- amorphous Ga-Zn oxide (Ga:Zn = 1:2), O atom (bonded to 1 Ga and 3 Zn; 3.58 Å from the defect) at an O vacancy holding one H (charge -1; as H on metal; the missing O was bonded to 4 Zn; nearest metals Zn at 1.7 Å, Zn at 2.0 Å, Zn at 2.3 Å, Zn at 2.7 Å and Zn at 3.3 Å): HSE06 on r2SCAN geometries (remark: such values missed their lab check; a learned potential made the glass; it may ionize in a larger cell; metals trap two of the electrons, and in HSE06 such forms are almost never as stable as charge +1; includes a lasting rearrangement of the glass) oxygen-17 quadrupolar coupling C_Q 2.11 MHz
- non-crystalline In-Ga oxide of metal composition In:Ga = 1:5, O atom (bonded to 1 In and 2 Ga; 2.99 Å from the defect) at interstitial H (charge -1; as H on metal; nearest metals Ga at 1.7 Å, In at 1.8 Å, Ga at 2.3 Å, In at 2.8 Å and Ga at 3.6 Å): DFT (r2SCAN) (remark: such values missed their lab check; a learned potential made the glass; usually not the lowest form at this charge) oxygen-17 quadrupolar coupling C_Q 4.99 MHz, electric field gradient asymmetry parameter 0.29
- non-crystalline Ga-Zn oxide of metal composition Ga:Zn = 1:1, O atom (bonded to 3 Ga; 3.77 Å from the defect) at interstitial H (charge -1; as a hydroxyl; nearest metals Zn at 2.2 Å, Ga at 2.5 Å, Zn at 2.5 Å, Zn at 2.7 Å and Ga at 3.0 Å): HSE06 on r2SCAN geometries (remark: such values missed their lab check; a learned potential made the glass; metals trap two of the electrons) oxygen-17 quadrupolar coupling C_Q 6.33 MHz
- non-crystalline In-Ga oxide of metal composition In:Ga = 2:1, O atom (bonded to 2 In and 1 Ga; 3.87 Å from the defect) at an O vacancy (charge 0; the missing O was bonded to 4 In; nearest metals In at 1.7 Å, In at 1.9 Å, In at 2.3 Å, In at 2.4 Å and Ga at 3.5 Å): LAK on r2SCAN geometries (remark: such values missed their lab check; a learned potential made the glass; it may ionize in a larger cell) oxygen-17 quadrupolar coupling C_Q 5.19 MHz